Calculated properties

hydroxylated monoclinic HfO2(-111), with 2.3 terminal OH, 2.3 bridging OH and 2.3 H2O per nm², Cl atom (bonded to Hf; accepting 2 H bonds from O) of intact adsorbed HfCl4, coverage 0.76 per nm²
functional: PBEsol ΔSCF on r²SCAN+rVV10 geometries
remark: its lab check passed, but had no case like this; a bond of the surface opens
Cl 2p3/2 BE (vs. E_vac of the adsorbate-free surface, one-point calibration to experiment): 203.62 eV

hydroxylated m-ZrO2(-111) at a bridging OH coverage of 4.5 nm⁻², Cl atom (bonded to Cl, and to O and Zr of the surface) of intact adsorbed Cl2, coverage 0.75 per nm²
functional: HSE06 ΔSCF on r²SCAN+rVV10 geometries
remark: its lab check passed, but had no case like this; at best metastable, as a reacted form is lower; a bond of the surface opens; less sure, as electrons probably drifted into a level that the hole pulls down
Cl 2p3/2 BE (vs. E_vac of the adsorbate-free surface, one-point calibration to experiment): 205.47 eV

Al2O3(0001) (α phase, clean surface), Cl atom (bonded to Nb; Cl-Nb 2.37 Å) of intact adsorbed NbCl5, coverage 0.73 per nm²
functional: r²SCAN ΔSCF on r²SCAN+rVV10 geometries
remark: its lab check passed, but had no case like this; at best metastable, as a reacted form is lower; less sure, as electrons probably drifted into a level that the hole pulls down
Cl 2p3/2 BE (vs. E_vac of the adsorbate-free surface, one-point calibration to experiment): 203.35 eV

fluorinated wurtzite ZnO(10-10) slab, 11.9 F per nm², Cl atom (in Cl3Zr; bonded to Zr) of reacted ZrCl4 (split into Cl3F2Zr (with F2 from the slab, on O and Zn) and Cl (on Zn)), coverage 0.75 per nm²
functional: HSE06 ΔSCF on r²SCAN+rVV10 geometries
remark: its lab check passed, but had no case like this; the surface is metastable, as it has a lower form; other products may be lower
Cl 2p3/2 BE (vs. E_vac of the adsorbate-free surface, one-point calibration to experiment): 205.30 eV